Simulation summary

Q: What does r2SCAN give for La6AsO12 (R-3)?
A: The mean net atomic charge of La from Bader analysis is 2.13 e, the mean net atomic charge of As from Bader analysis is 2.80 e and the mean net atomic charge of O from Bader analysis is -1.30 e.

Q: What does r2SCAN give for ZnMgSeS (P3m1)?
A: The mean net atomic charge of Mg from Bader analysis is 1.65 e, the mean net atomic charge of Zn from Bader analysis is 0.96 e, the mean net atomic charge of Se from Bader analysis is -1.45 e and the mean net atomic charge of S from Bader analysis is -1.16 e.

Q: What does r2SCAN give for V2NiB2 (vanadium nickel boride) (P4/mbm)?
A: The mean net atomic charge of V from Bader analysis is 1.23 e, the mean net atomic charge of Ni from Bader analysis is -0.42 e and the mean net atomic charge of B from Bader analysis is -1.02 e.

Task: estimate the r2SCAN result for CaZn intermetallic (Cmcm).
Answer: mean net atomic charge of Ca from Bader analysis 1.31 e and mean net atomic charge of Zn from Bader analysis -1.31 e

Task: estimate the r2SCAN+rVV10 result for LuNb6Cl18 (lutetium niobium chloride) (R-3).
Answer: mean net atomic charge of Lu from Bader analysis 2.15 e, mean net atomic charge of Nb from Bader analysis 1.46 e and mean net atomic charge of Cl from Bader analysis -0.60 e

Q: What does r2SCAN give for SrAgGe (strontium silver germanide) (P-6m2)?
A: The mean net atomic charge of Sr from Bader analysis is 1.40 e, the mean net atomic charge of Ag from Bader analysis is -0.55 e and the mean net atomic charge of Ge from Bader analysis is -0.85 e.

Task: estimate the r2SCAN+rVV10 result for SrAgMnTe3 (strontium silver manganese telluride) (P21/m).
Answer: mean net atomic charge of Ag from Bader analysis 0.03 e, mean net atomic charge of Sr from Bader analysis 1.46 e, mean net atomic charge of Mn from Bader analysis 0.99 e and mean net atomic charge of Te from Bader analysis -0.83 e

Task: estimate the r2SCAN result for TaMnIrPt intermetallic (Pmmm).
Answer: mean net atomic charge of Ta from Bader analysis 1.50 e, mean net atomic charge of Mn from Bader analysis 0.68 e, mean net atomic charge of Ir from Bader analysis -1.05 e and mean net atomic charge of Pt from Bader analysis -1.12 e

Q: What does r2SCAN give for Ce5Ir4 intermetallic (Pnma)?
A: The mean net atomic charge of Ce from Bader analysis is 1.32 e and the mean net atomic charge of Ir from Bader analysis is -1.65 e.

Q: What does r2SCAN+rVV10 give for NaCa2ScCl8 (sodium calcium scandium chloride) (P2/m)?
A: The mean net atomic charge of Na from Bader analysis is 0.89 e, the mean net atomic charge of Ca from Bader analysis is 1.61 e, the mean net atomic charge of Sc from Bader analysis is 2.04 e and the mean net atomic charge of Cl from Bader analysis is -0.77 e.

Q: What does r2SCAN give for AgAuF4 (silver gold fluoride) (I4/mcm)?
A: The mean net atomic charge of Ag from Bader analysis is 0.90 e, the mean net atomic charge of Au from Bader analysis is 1.51 e and the mean net atomic charge of F from Bader analysis is -0.60 e.

Q: What does r2SCAN give for Mg2NiIr intermetallic (Fm-3m)?
A: The mean net atomic charge of Mg from Bader analysis is 1.59 e, the mean net atomic charge of Ni from Bader analysis is -0.78 e and the mean net atomic charge of Ir from Bader analysis is -2.40 e.

Task: estimate the r2SCAN result for La3Ni2Zn7 intermetallic (R-3m).
Answer: mean net atomic charge of La from Bader analysis 1.16 e, mean net atomic charge of Ni from Bader analysis -0.48 e and mean net atomic charge of Zn from Bader analysis -0.36 e

Q: What does r2SCAN give for Sr2Mg6Ga3 intermetallic (P-62m)?
A: The mean net atomic charge of Sr from Bader analysis is 1.35 e, the mean net atomic charge of Mg from Bader analysis is 0.97 e and the mean net atomic charge of Ga from Bader analysis is -2.83 e.

Q: What does r2SCAN give for Au3Si (gold silicide) (Pmmn)?
A: The mean net atomic charge of Au from Bader analysis is -0.30 e and the mean net atomic charge of Si from Bader analysis is 0.89 e.

Q: What does r2SCAN give for Y5Ni2Au2 intermetallic (Cmce)?
A: The mean net atomic charge of Y from Bader analysis is 1.56 e, the mean net atomic charge of Ni from Bader analysis is -1.84 e and the mean net atomic charge of Au from Bader analysis is -2.05 e.